[r²SCAN+U] YScCr₂O₈ (F222): ρ = 4.09 g/cm3
[r²SCAN+U] Ni₃Mn₂V(PO₄)₆ (R3): ρ = 3.53 g/cm3